* silver cobalt nickel fluoride AgCo₂NiF₈, (010) slab, ca. 10 Å thick, in the ordered crystal's own setting, outermost F sites occupied by H: HSE06 near-Fermi-level density of states (DOS, window half-width ≈ 0.2 eV) 0.117 states/eV per atom, spin polarization P close to the Fermi level -6.30 %, largest atomic spin magnetic moment 2.788 Bohr magnetons
* Mo-Al compound MoAl₅ [C2/c]: r2SCAN-L near-Fermi-level density of states (DOS, window half-width ≈ 0.4 eV) 0.268 states/eV per atom
* iridium cobalt silicide Ir₃CoSi₂ [Pmc2₁], V_Ir (q = 0) defect (next to 8 Ir and 5 Si), 24-atom host supercell: r²SCAN average nearest-neighbor outward relaxation at the defect site -0.037 Å, maximum host-atom displacement 0.207 Å
* ScHfZn2 [P4/mmm], neutral Sc vacancy, 32-atom cell, from the pure elements: PET-OMat-S (machine-learned potential) energy of formation 2.18 eV